Compound  Symmetry  Theory  Density of states at the Fermi level with spin-orbit coupling [per eV per atom]
monoclinic PdPtBr5  #12  r²SCAN+rVV10  0.18